DFT results

We ran r²SCAN+rVV10 on a surface Ir atom (bonded to 9 Ir, and to Al of the adsorbate; level with the adsorbate-free surface's top heavy atom) beside intact adsorbed AlMeCl2 on bare (111)-oriented iridium surface (coverage = 0.98/nm2) and found that its smallest bonded Ir–Ir distance is 2.65 Å, its longest Ir-Ir bond distance is 2.83 Å and its Ir–Al bond length to the adsorbate is 2.44 Å.